Computed values

Compound	Method	Remark	Δ_rE for separately adsorbed species [eV]
cyclo[C(C(CH)(CH3))CHCHC(CH3)(O)CHCH]* + O* → cyclo[C(C(CH)(CH3))CCHC(CH3)(O)CHCH]* + OH* on Ru(10-11)	r²SCAN+rVV10//rev-vdW-DF2	not checked against measurements	0.11
Al(C2H5)2(CH3O)(ads) → Al(C2H5)(CH3O)(ads) + C2H5(ads) on Al3Ta(110) with Al termination	rev-vdW-DF2	this method puts whole depositions too far uphill	0.17